| compound | system | theory | remark | initial-state chemical shift of the O 1s binding energy from its mean in the defect-free film [eV] | O 1s binding energy shift without final-state effects, relative to the same atom in the absence of the defect [eV] |
|---|---|---|---|---|---|
| amorphous InGaZnO4 cooled from the melt at 270 K/ps | O atom (bonded to 2 In, 1 Ga and 1 Zn; 3.39 Å from the defect) at interstitial H (charge -1; as a hydroxyl; nearest metals Zn at 2.4 Å, Ga at 2.4 Å, Ga at 2.5 Å, In at 2.7 Å and Zn at 2.7 Å) | r²SCAN | not checked against measurements; a learned potential made the glass; the structure isn't a minimum in HSE06; it may ionize in a larger cell; metals trap two of the electrons, and in HSE06 such forms are almost never as stable as charge +1; without the cell's charged background, about 0.2 eV higher per unit of positive charge; with the core hole its sign may differ | -0.14 | 0.05 |